Sr2CaPt4Ga3 [P-4m2] by DFT-r2SCAN => ε_1 at 633 nm -4.7, imaginary part of the dielectric constant at a wavelength of 633 nm 9.3